With r2SCAN meta-GGA, we obtain for a Ga atom (bonded to 4 O; 2.44 Å from the defect) at interstitial H (charge -1; as a hydroxyl; nearest metals Ga at 2.4 Å, Zn at 2.5 Å, Ga at 2.5 Å, Zn at 2.7 Å and Zn at 2.8 Å) in melt-quenched amorphous InGaZnO4 (quench rate 3 K/ps) (remark: such values missed their lab check; a learned potential made the glass; it may ionize in a larger cell; metals trap two of the electrons, and in HSE06 such forms are almost never as stable as charge +1; includes a lasting rearrangement of the glass) a ⁷¹Ga quadrupolar coupling constant C_Q of -21.8 MHz and an electric-field-gradient (EFG) asymmetry η of 0.16.